Simulation summary

We ran LDA on Pb2CdSnTe4 (Imm2) (remark: doubtful: it includes the strain energy of another functional's geometry) and found that its relative energy vs. the P4mm ordering with 29% heteroatomic pairs is -1.487 meV per atom.